Relaxed structures from a DFT study of an N vacancy near the interface of Si3N4 on the polar faces of Al0.25Ga0.75N

They can include metastable forms and reference structures, such as a clean host or a free molecule. Learned potentials proposed many of the starting structures, and made any amorphous part.

A periodic cell (Al40Ga110H42N291Si100, charge -1), relaxed in HSE06:
583
Lattice="11.0371 11.4701 0 -11.9201 11.4701 0 -0.3003 -0.2072 23.7841" pbc="T T T"
H -4.196 10.312 0.021
H 7.322 10.378 0.009
N 0.031 6.629 0.533
N -1.726 12.672 0.473
N 9.75 12.668 0.48
N -0.41 18.103 0.53
N -2.311 4.407 0.681
N -2.75 15.877 0.667
N -5.846 16.492 0.75
N 0.743 3.517 0.836
N 2.109 8.902 0.842
N -0.924 9.682 0.828
N -7.181 11.073 0.769
N 4.3 11.078 0.767
N -4.934 13.446 0.792
N 6.543 13.454 0.804
N -8.098 14.18 0.827
N 3.384 14.187 0.834
N 0.303 14.996 0.836
N 5.641 16.498 0.769
N -1.366 21.15 0.831
N -3.181 7.37 0.922
N -6.243 8.041 0.92
N 5.222 8.041 0.888
N -3.629 18.842 0.901
N 1.669 20.37 0.862
N 3.085 5.803 0.95
N -4.015 10.418 1.007
N 7.472 10.435 1.003
N -10.296 11.877 0.967
N 1.187 11.89 0.959
N 2.647 17.279 0.969
Ga -3.184 13.969 1.244
Ga -1.346 7.857 1.336
Al -2.235 10.971 1.321
Al 9.253 10.965 1.343
Ga 8.297 13.963 1.253
Ga -1.793 19.328 1.331
Al 0.397 1.674 1.365
Ga -0.533 4.868 1.397
Ga -3.651 5.571 1.448
Al 4.749 6.267 1.44
Ga 1.779 7.051 1.374
Al 0.829 10.194 1.426
Ga -5.389 11.743 1.425
Ga 6.091 11.748 1.43
Ga -8.569 12.358 1.438
Ga 2.915 12.366 1.439
Al -0.042 13.154 1.362
Ga -6.241 14.656 1.39
Ga 5.239 14.662 1.405
Ga -0.976 16.347 1.398
Ga -4.099 17.037 1.418
Ga 1.331 18.52 1.393
Al 0.38 21.653 1.448
Ga 2.571 4.092 1.456
Ga -4.499 8.629 1.549
Ga 6.968 8.642 1.504
Ga -7.589 9.328 1.502
Ga 3.888 9.331 1.488
Ga 2.129 15.567 1.467
Al 4.311 17.739 1.462
N -2.258 10.938 3.236
N -3.135 13.983 3.248
N 0.345 1.749 3.279
N -0.523 4.842 3.31
N -1.384 7.84 3.295
N 0.85 10.081 3.331
N 9.228 10.918 3.257
N -0.09 13.236 3.278
N 8.348 13.973 3.262
N -6.275 14.779 3.344
N -0.966 16.325 3.31
N -4.117 16.991 3.328
N -1.844 19.3 3.28
N 2.563 4.05 3.401
N -3.659 5.542 3.371
N 4.809 6.326 3.356
N 1.721 7.113 3.368
N 6.914 8.626 3.406
N -7.591 9.319 3.425
N 3.879 9.326 3.41
N -5.402 11.672 3.371
N 6.078 11.675 3.374
N -8.441 12.416 3.382
N 3.046 12.428 3.385
N 5.214 14.791 3.362
N 2.123 15.526 3.412
N 4.375 17.798 3.381
N 1.269 18.581 3.384
N 0.393 21.534 3.354
N -4.536 8.61 3.455
Al 3.028 5.825 3.917
Ga -0.941 9.648 3.933
Ga -10.248 11.905 3.929
Ga 1.237 11.924 3.922
Ga -1.828 12.716 3.944
Ga -4.93 13.483 3.927
Ga 6.55 13.479 3.938
Ga -2.726 15.76 3.947
Al 2.584 17.303 3.933
Ga -3.636 18.8 3.914
Ga 0.793 3.512 3.97
Ga -2.282 4.276 3.958
Ga -0.042 6.604 3.994
Ga -3.154 7.337 3.983
Al -6.271 8.078 4.021
Al 5.198 8.078 3.996
Al 2.126 8.856 3.996
Ga -4.032 10.434 3.973
Ga 7.446 10.426 3.972
Ga -7.143 11.141 4.041
Ga 4.338 11.143 4.037
Ga 9.651 12.691 3.964
Ga -8.03 14.216 3.987
Ga 3.453 14.229 3.997
Ga 0.346 15.005 3.982
Al -5.851 16.516 3.954
Al 5.638 16.525 3.983
Ga -0.508 18.091 4.025
Al 1.686 20.321 4.013
Ga -1.394 21.074 3.991
N 2.979 5.837 5.841
N -5.856 16.488 5.833
N -3.713 18.787 5.799
N 0.765 3.532 5.923
N -2.231 4.283 5.907
N -0.041 6.553 5.942
N -3.145 7.353 5.917
N -6.285 8.128 5.898
N 5.152 8.126 5.871
N -9.31 8.853 5.905
N 2.147 8.855 5.896
N -0.949 9.651 5.883
N 7.423 10.445 5.92
N -4.057 10.453 5.922
N -10.24 11.913 5.894
N 1.247 11.941 5.895
N -1.824 12.701 5.894
N 9.654 12.659 5.917
N -4.935 13.428 5.897
N 6.545 13.422 5.907
N -8.043 14.208 5.925
N 3.448 14.226 5.936
N 0.318 15.037 5.938
N -2.672 15.774 5.893
N 5.661 16.511 5.866
N 2.545 17.322 5.856
N -7.11 11.13 5.989
N 4.365 11.129 5.987
N -0.51 18.056 5.969
N -1.41 21.026 5.955
Ga -2.711 2.472 6.526
Ga 2.56 4.045 6.521
Al -0.501 4.793 6.527
Ga -3.606 5.548 6.503
Ga 4.758 6.314 6.499
Al 1.712 7.093 6.488
Ga -1.369 7.873 6.535
Ga -4.503 8.641 6.509
Ga 6.94 8.632 6.475
Al -7.584 9.364 6.533
Al 3.88 9.364 6.52
Ga 0.824 10.155 6.548
Ga -2.269 10.922 6.544
Al -5.372 11.685 6.533
Al 6.113 11.671 6.537
Ga -3.159 13.978 6.511
Ga -6.269 14.717 6.528
Ga 5.227 14.725 6.54
Ga 2.12 15.533 6.532
Ga -4.09 17.005 6.465
Ga 4.323 17.792 6.525
Al 1.256 18.577 6.508
Ga 0.382 1.72 6.57
Ga -10.662 10.123 6.575
Ga 9.224 10.858 6.589
Ga -8.48 12.424 6.57
Ga 3.011 12.438 6.567
Ga -0.061 13.226 6.563
Al -0.951 16.315 6.561
Ga -2 19.235 6.683
N -0.486 4.789 8.421
N -3.639 5.54 8.439
N 1.721 7.101 8.378
N 6.921 8.625 8.418
N -7.514 9.342 8.42
N 3.916 9.329 8.409
N -5.363 11.695 8.435
N 6.121 11.67 8.44
N -4.139 16.968 8.395
N 1.331 18.597 8.388
N 0.429 1.701 8.539
N -2.698 2.464 8.466
N 2.61 4.011 8.482
N -6.636 6.316 8.482
N 4.813 6.312 8.459
N -1.368 7.913 8.476
N -4.515 8.625 8.452
N 0.846 10.206 8.52
N -10.529 10.256 8.517
N 9.292 10.806 8.54
N -2.257 10.923 8.494
N -8.468 12.494 8.53
N 2.993 12.474 8.527
N -0.018 13.207 8.532
N -3.146 13.985 8.451
N -6.293 14.748 8.485
N 5.201 14.747 8.497
N 2.177 15.49 8.489
N -0.925 16.386 8.452
Ga -3.529 18.816 8.794
Ga -2.271 4.285 9.031
Ga -0.038 6.602 9.025
Ga -3.155 7.352 9.019
Al -6.238 8.091 9.034
Al 5.224 8.083 9.013
Ga -2.706 15.817 9.008
Al -5.826 16.499 9.037
Ga -1.362 1.166 9.123
Ga 0.844 3.515 9.133
Al -5.363 5.028 9.054
Ga 3.018 5.819 9.084
Ga -9.285 8.888 9.12
Ga 2.153 8.865 9.104
Ga -4.04 10.412 9.083
Ga 7.471 10.374 9.084
Ga -7.149 11.147 9.063
Ga 4.328 11.13 9.06
Ga -1.822 12.721 9.104
Ga -4.925 13.484 9.083
Ga 6.553 13.453 9.095
Al -8.013 14.241 9.104
Al 3.459 14.234 9.105
Ga 0.387 15.055 9.128
Ga 2.582 17.299 9.097
Ga -0.49 18.377 9.094
Ga -0.915 9.699 9.19
Al 1.28 11.944 9.164
Al -10.166 11.953 9.182
Ga -1.172 21.007 9.29
N -3.5 18.874 10.783
N -5.338 4.999 10.948
N -0.011 6.644 10.95
N -3.125 7.38 10.928
N -6.25 8.089 10.924
N 5.228 8.083 10.902
N -2.707 15.785 10.936
N -5.773 16.486 10.93
N -2.274 4.312 10.956
N 2.973 5.85 11.033
N -4.033 10.412 11.047
N 4.28 11.046 11.002
N -7.193 11.058 11.007
N -1.84 12.769 11.048
N 3.47 14.238 11.005
N -7.997 14.256 11.006
N 2.541 17.319 11.047
N -0.427 18.107 11.006
N -1.395 1.302 11.06
N 0.83 3.506 11.13
N -9.277 8.823 11.098
N 2.187 8.81 11.073
N 7.458 10.412 11.051
N 1.257 11.927 11.088
N -10.194 11.952 11.114
N 6.607 13.447 11.067
N -4.869 13.458 11.057
N 0.391 14.972 11.126
N -0.912 9.757 11.21
N -1.312 21.289 11.345
Ga -0.502 4.867 11.526
Ga 4.798 6.274 11.544
Ga 7.031 8.576 11.499
Ga -0.936 16.344 11.512
Ga -4.016 17.124 11.509
Al -2.68 2.575 11.578
Ga -3.607 5.618 11.582
Ga -6.681 6.273 11.56
Ga -1.372 7.903 11.603
Ga -4.482 8.598 11.568
Al -7.532 9.274 11.609
Al 3.943 9.262 11.586
Ga -5.435 11.645 11.588
Ga 6.044 11.625 11.59
Al -0.076 13.189 11.637
Al -3.12 14.059 11.563
Ga -6.225 14.721 11.624
Ga 5.238 14.696 11.626
Ga -1.783 19.408 11.587
Al 0.368 1.715 11.653
Al 1.677 7.076 11.671
Ga 3.049 12.437 11.698
Ga -8.409 12.459 11.703
Al 1.252 18.554 11.696
Ga 2.613 4.068 11.778
Ga -2.335 11.034 11.75
Ga 9.16 11.035 11.78
Ga 2.169 15.535 11.779
Ga -10.502 10.145 11.915
Ga 0.953 10.123 11.858
H 0.246 1.536 13.234
H -0.192 12.985 13.217
H -8.111 12.63 13.3
H 3.287 12.595 13.285
N -2.533 2.947 13.388
N 5.011 6.104 13.446
N 6.99 8.263 13.405
N -5.815 11.479 13.419
N 5.661 11.5 13.425
N -2.969 14.416 13.371
N -3.829 17.244 13.443
N -0.675 5.2 13.455
N -3.392 5.769 13.498
N -6.457 6.101 13.46
N 1.395 7.16 13.545
N -1.483 7.814 13.497
N -4.492 8.276 13.456
N 4.062 8.69 13.541
N -1.114 16.667 13.45
N -1.928 19.278 13.489
N -7.407 8.685 13.567
N 0.962 18.636 13.568
N 2.953 4.281 13.659
N -6.34 14.619 13.726
N 5.131 14.612 13.733
N 2.51 15.752 13.661
N -9.862 9.847 13.846
N 1.577 9.837 13.814
N -2.896 11.479 13.806
N 8.577 11.491 13.827
H -0.01 4.536 13.876
Si -2.319 4.566 13.93
H 4.272 9.623 13.928
H 6.101 14.865 13.949
Si -2.761 16.042 13.9
H -0.453 16.002 13.87
Si -3.078 7.41 14.008
Si -5.982 7.611 14.046
Si 5.499 7.616 14.015
H -7.198 9.618 13.956
H -5.372 14.869 13.953
Si -3.519 18.877 13.984
Si -0.211 6.841 14.113
Si -0.654 18.311 14.104
Si -7.365 16.125 14.208
Si 4.11 16.123 14.216
H 0.453 2.655 14.304
Si 2.388 8.352 14.304
H 0.012 14.123 14.302
Si 1.956 19.82 14.329
H -2.157 10.989 14.358
H 9.317 10.991 14.368
Si -6.329 12.817 14.427
Si 5.165 12.828 14.449
Si -4.519 11.2 14.489
Si 6.957 11.207 14.493
Si -3.082 13.203 14.557
Si 8.399 13.203 14.576
N 0.56 3.392 15.012
N 0.116 14.857 15.012
Si 2.179 3.908 15.123
Si -10.567 10.608 15.126
Si 0.901 10.607 15.11
N -4.664 12.866 15.136
Si 1.733 15.379 15.125
N 6.816 12.871 15.158
N -10.39 12.281 15.386
N 1.087 12.278 15.382
N -0.802 10.657 15.532
N -1.236 22.123 15.537
N -2.267 4.32 15.598
N -2.722 15.796 15.573
N 5.689 7.665 15.732
N -3.011 7.858 15.716
N -8.547 14.217 15.706
N 2.928 14.218 15.709
N -3.462 19.322 15.7
N -1.375 1.843 15.774
N -5.785 7.657 15.76
N -4.886 10.186 15.789
N 6.589 10.185 15.785
N -7.259 11.943 15.767
N 4.218 11.948 15.769
N -1.824 13.314 15.763
N -0.384 6.79 15.868
N -7.218 16.31 15.944
N -0.83 18.261 15.862
Si -0.855 3.462 16.027
N -8.664 8.047 16.022
N 2.809 8.052 15.998
Si -1.311 14.938 16.012
N 4.257 16.311 15.95
Si -0.093 0.811 16.138
Si -0.539 12.286 16.132
Si -8.89 12.656 16.144
Si 2.584 12.657 16.144
H -2.429 5.111 16.204
H -2.884 16.586 16.18
N 1.947 5.257 16.254
Si -4.44 8.596 16.29
Si 7.034 8.592 16.28
N 1.501 16.725 16.257
Si -1.67 7.585 16.749
Si 4.375 7.935 16.731
N 1.284 10.024 16.749
Si -2.119 19.054 16.736
Si -7.098 7.934 16.755
N -10.189 10.029 16.765
Si -6.207 10.873 16.774
Si 5.268 10.871 16.771
Si -7.384 14.82 16.837
Si 4.089 14.821 16.843
H -5.513 13.523 16.916
H 5.965 13.529 16.922
Si 0.491 5.753 17.006
Si 0.043 17.226 17
Si 3.442 5.4 17.051
Si -0.366 10.205 17.15
Si 2.995 16.871 17.057
Si -0.805 21.672 17.155
Si 2.511 9.162 17.441
N -7.23 9.582 17.384
N 4.243 9.579 17.372
N -0.41 4.218 17.47
Si -8.963 9.164 17.452
N -0.865 15.69 17.458
N -6.232 13.832 17.575
N 5.244 13.836 17.581
H -4.667 6.054 17.696
H -5.113 17.526 17.689
N -1.178 8.919 17.789
N -9.327 12.833 17.788
N 2.15 12.833 17.79
N -1.626 20.387 17.784
N -0.146 0.318 17.864
N -2.076 6.435 17.944
N 4.056 6.711 17.943
N -0.588 11.79 17.858
N -2.522 17.908 17.936
N -4.396 8.774 18.007
N 7.077 8.772 17.998
N -5.076 11.598 18.033
N 6.398 11.596 18.03
N 3.615 18.176 17.957
N 3.498 4.012 18.058
N 3.052 15.483 18.063
H -9.89 12.099 18.188
H 1.586 12.099 18.189
N 0.602 6.75 18.441
N 0.159 18.22 18.438
H -3.174 13.614 18.515
H 8.304 13.618 18.522
Si -3.992 17.468 18.642
Si -3.548 5.998 18.65
Si -4.113 10.367 18.731
Si 7.363 10.364 18.725
Si -9.245 14.207 18.794
Si 2.231 14.207 18.797
Si -1.417 3.895 18.906
Si -1.863 15.365 18.898
N -1.83 2.214 18.98
Si -6.018 12.756 19.007
Si 5.46 12.757 19.008
N -2.273 13.683 18.977
N -3.124 4.435 19.203
Si -0.911 6.517 19.229
N -9.367 8.845 19.188
N 2.11 8.848 19.181
N -3.569 15.905 19.192
Si -1.355 17.987 19.221
Si -1.117 0.688 19.276
Si -1.557 12.16 19.275
N -2.503 10.677 19.353
N 8.972 10.675 19.35
Si -1.372 9.301 19.487
Si -1.817 20.769 19.482
Si -4.978 8.13 19.568
Si 6.497 8.129 19.561
Si 4.271 6.284 19.665
Si 3.829 17.753 19.674
N 1.303 3.035 19.825
Si 1.601 7.269 19.786
N -6.941 11.41 19.81
N 4.535 11.413 19.809
N 0.857 14.505 19.824
Si 1.157 18.737 19.787
N -0.547 4.983 19.933
N -0.992 16.452 19.926
N -8.105 13.766 19.975
N 3.37 13.771 19.982
N -6.501 16.38 20.024
N 4.979 16.381 20.032
N 2.562 5.866 20.123
N -3.983 6.865 20.1
N -6.584 7.931 20.123
N 4.891 7.93 20.116
N 2.118 17.334 20.127
N -4.427 18.335 20.093
N -1.584 7.778 20.171
N -4.84 9.758 20.17
N 6.634 9.757 20.164
N -5.525 13.96 20.22
N 5.953 13.96 20.225
N -2.027 19.247 20.165
Si -4.377 4.061 20.297
Si -4.819 15.531 20.288
N -0.026 9.892 20.436
Si -9.762 10.064 20.422
Si 1.718 10.067 20.419
N -9.784 11.791 20.358
N 1.695 11.794 20.358
N -0.47 21.362 20.431
Si 1.124 4.661 20.469
Si 0.678 16.132 20.467
Si 4.781 9.746 20.648
Si -7.028 14.841 20.608
Si 4.451 14.842 20.616
Si -6.696 9.745 20.651
Si -8.15 12.204 20.652
Si 3.327 12.208 20.654
Si 1.125 1.601 20.904
Si 0.684 13.074 20.905
H -0.828 22.174 20.948
N -0.493 0.937 20.999
H -0.383 10.705 20.952
N -0.932 12.407 20.997
Si -2.79 7.375 21.32
Si -3.232 18.844 21.313
H -0.298 19.692 21.346
N 0.693 7.361 21.4
H 0.148 8.221 21.35
N 0.249 18.834 21.398
N -8.34 9.892 21.517
N 3.139 9.893 21.514
Si -4.219 10.092 21.769
Si 7.258 10.089 21.762
N -4.137 4.325 22.037
N -3.547 11.745 22.022
N 7.93 11.744 22.017
N -4.577 15.796 22.027
N 0.768 4.826 22.183
N -1.939 6.027 22.212
N -3.283 8.742 22.176
N 8.194 8.741 22.167
N 5.528 10.153 22.249
N 0.325 16.299 22.18
N -2.38 17.498 22.205
N -5.95 10.152 22.254
H 7.123 12.294 22.328
N -7.857 12.411 22.329
N 3.622 12.414 22.331
N -7.421 15.113 22.261
N 4.062 15.115 22.271
Si -1.672 1.251 22.383
N 1.661 2.295 22.394
N -1.377 3.031 22.385
H -6.019 6.139 22.397
H 5.458 6.138 22.382
H -4.35 12.291 22.351
Si -2.11 12.724 22.379
N 1.222 13.77 22.395
N -1.814 14.503 22.378
Si -0.173 6.236 22.494
Si -0.614 17.71 22.494
Si -2.528 4.403 22.693
Si -2.966 15.873 22.682
Si -7.431 10.828 22.805
Si 4.05 10.832 22.803
Si -6.166 16.219 22.783
Si 5.316 16.22 22.798
Si 0.362 3.346 22.897
Si -8.506 13.881 22.892
Si 2.975 13.884 22.898
Si -0.078 14.821 22.897
H 1.873 8.682 23.607
H -1.272 9.456 23.591
H 1.428 20.153 23.626
H -1.707 20.937 23.593
H -3.535 7.323 23.697
H -6.515 7.883 23.685
H 4.936 7.881 23.653
H -3.973 18.795 23.676
